Calculated properties

substitutional O on the C site with added H near the SiO2/4H-SiC{0001} interface, 4.2 Å inside 4H-SiC from interface 1, SiO2/4H-SiC on the (0001) Si face | HSE06 (remark: one site in one model; a metastable level; this method missed its lab check) | thermodynamic charge-state transition energy (+3/+2) measured from the valence band top of 4H-SiC: 1.37 eV